Simulation summary

PBE predicts that the (110) face of CoNiB [No. 69] (film thickness 5.4 Å) has a surface energy per unit area of 2.5 J/m^2.
GFN1-xTB (tight binding) predicts that Ag<sub>4</sub>I<sub>3</sub>Br [No. 221] has a bulk modulus K of 59 GPa.
HSE06 gives the (10-11) surface of Sc2O3 [R-3c] (8.8 Å film) an ionization potential (IP) of 6.6 eV.
PBE predicts that the neutral point defect V<sub>O</sub> in stishovite (SiO<sub>2</sub>) (24-atom host supercell, Si-rich regime) (remark: doubtful: it includes the strain energy of another functional's geometry) has a defect formation energy of 2.3 eV.
LDA predicts that the (11-20) face of RbAsF<sub>6</sub> [No. 148] (film thickness 11.4 Å) has an ionization potential (IP) of 9.4 eV.
PBE+D3(BJ) predicts that Bi substituting for Te in trigonal Te [P3121] (1 in 27) has a lattice parameter along the a axis of 4.393 Å, a c of 5.771 Å, an average nearest-neighbor distance at the 2-coordinate dopant site of 2.987 Å and a ΔV<sub>atom</sub>/V<sub>atom</sub> of -0.337 %.
AM05 predicts that the (001) face of CdSe [No. 225] (film thickness 8.5 Å) (remark: doubtful: it includes the strain energy of another functional's geometry) has a surface energy per unit area of 0.3 J/m^2.
mBJ predicts that K2Li2HfTiN4 [I-42m] has a harmonic average of the effective mass of holes over crystal directions of 1.374 m0.